Simulation summary

At the r2SCAN level, an O vacancy with added H near the interface of amorphous Al2O3 on amorphous In3GaZn2O8 (0.4 Å into the amorphous Al2O3 from interface 2) (remark: one site in one model; a metastable level in HSE06; the passivant doesn't stay bonded at the defect; includes a wider rearrangement of the stack; the same calculation in HSE06 missed its lab check) shows a +2/+1 trap level above the valence band edge of amorphous In3GaZn2O8 of 0.50 eV. According to TASK, O vacancy with added N near the amorphous HfO2/amorphous In3GaZn2O8 interface (6.4 Å from interface 1 on the amorphous In3GaZn2O8 side) (remark: one site in one model; a metastable level in HSE06; the glass itself may hold the carrier; includes a wider rearrangement of the stack; the same calculation in HSE06 missed its lab check) has a +2/+1 trap level above the valence band edge of amorphous In3GaZn2O8 of 1.44 eV and a +1/0 trap level above the valence band edge of amorphous In3GaZn2O8 of 0.04 eV.